Calculated properties

PBEsol (partly with r²SCAN force constants) + T-matrix and Boltzmann transport predicts that substitutional Au on the Ge site (AuGe) in zinc-blende Ge0.5Si0.5 (ordered approximant, net defect charge +1 e, 1×10²⁶ defects/m³, e-ph scattering omitted) (remark: the same calculation in r2SCAN missed its lab check on dopants that give free carriers; rough, as its electronic state depends on the k-points; the real, disordered material conducts heat much less well; the force constants are rough) has a lattice thermal conductivity at 200 K of 26.1 W/(m K), a lattice thermal conductivity at 400 K of 17.9 W/(m K) and a lattice thermal conductivity at 600 K of 14.3 W/(m K).